DFT results

Within r²SCAN, an O atom (bonded to 3 Ga; 2.52 Å from the defect) at an O vacancy with one H 3.0 Å away (charge -1; as H on metal; the missing O was bonded to 3 Ga; the metals nearest to the vacant site are Ga at 1.0 Å, Ga at 1.8 Å, Ga at 2.5 Å, Ga at 3.0 Å and Ga at 3.2 Å) in amorphous Ga2O3 (remark: such values missed their lab check; a learned potential made the glass; metals trap two of the electrons; includes a lasting rearrangement of the glass) is found to have an electric quadrupole coupling constant C_Q of the O-17 nucleus of 3.21 MHz and an EFG tensor asymmetry of 0.85.
Within BEEF-vdW on rev-vdW-DF2 geometries, an ordered monolayer of the aminosilane C15H35NOSi (O-H* + R-SiMe2(NMe2) → O-SiMe2R* + HNMe2, R = 11-hydroxyundecyl) on hydroxyl-terminated α-Al2O3(0001) (bridging OH, 15.3 nm⁻²) (remark: this kind of calculation missed its lab check) is found to have a grafting density giving the lowest per-molecule energy (of 2.04, 2.56 and 3.41) of 2.04 molecules/nm².
Within r²SCAN molecular dynamics, the recoil ejection of Br from the surface of initially clean asymmetric-dimer Si(100)-p(2×2) with Br added to a coverage of 8.5 × 10¹⁴ atoms/cm² (kick along the outward normal to the Br atom, which has 1 Br-Si bond to the surface and is outermost, 1.18 nm² cell at 0 K, one trajectory after a recoil of 3.668 eV, the departing fragment being the kicked atoms with any ligands that hung on them, less any that have broken away) is found to have a perpendicular kinetic energy of the ejecting fragment, t = 356.63 fs of 0.10 eV and a perpendicular kinetic energy of the ejecting fragment, t = 436.13 fs of 0.09 eV.
the reaction Hf(HN(CH3)2)Cp(NH)* → HfCp(NH)* + HN(CH3)2* on Hf/N-terminated HfN(100) was studied in harmonic transition-state theory on r²SCAN+rVV10//rev-vdW-DF2 (remark: the same calculation in rev-vdW-DF2 missed its lab check on barriers), where its log10 of the forward rate coefficient in s⁻¹ at 200 °C equals 11.8, its log10 of the forward rate coefficient in s⁻¹ at 300 °C equals 12.0, its log10 of the forward rate coefficient in s⁻¹ at 400 °C equals 12.1 and its log10 of the reverse rate coefficient in s⁻¹ per surface site at 300 °C, for unit coverages of the reacting species equals 4.3.
The band of the rock of CH3 bonded to Si (the highest in wavenumber of 3 such; 2 modes per cell) at the reacting site after the step O-H* + SiMe3(NC4H8) → O-SiMe2(NC4H8)* + CH4 on a-SiO2 with 4.1 surface OH sites per nm² (cell covering 1.5 square nanometres) was studied in rev-vdW-DF2 (remark: such values missed their lab check in r2SCAN+rVV10; one small patch, and a learned potential made the glass; the product may have lower forms), where its intensity-weighted band center in the harmonic approximation equals 830 cm⁻¹.
Within r²SCAN, a Mn-for-Pb substitution (Mn_Pb) in tetragonal perovskite lead(II) titanate is found to have a QTAIM charge of the Mn atom with the defect in the +1 charge state of 1.71 e.
HCO on Mo(321) at an initial Cp coverage of 2.4 nm⁻² (1.67 nm² of surface per periodic cell) was studied in optB88-vdW//rev-vdW-DF2 (remark: the same calculation in rev-vdW-DF2 missed its lab check on clean surfaces; the layer rearranges into a lower form than its reference), where its formation energy relative to CH4(g), H2O(g) and H2(g) equals 0.26 eV.
B on Si's site next to Sc on Si's site in 4H-SiC (space group P63mc) (4H polytype, charge -1, spin 1/2, on the hexagonal site of Si and the quasi-cubic site of Si, about Cs symmetry, nucleus: Sc with 5 C at 2.09 to 2.81 Å, part of the defect, 2.15 Å from the atom with the most spin) was studied in DD-PBE0 on HSE06 geometries (remark: not checked against measurements), where its ⁴⁵Sc quadrupolar coupling constant C_Q equals 14.4 MHz.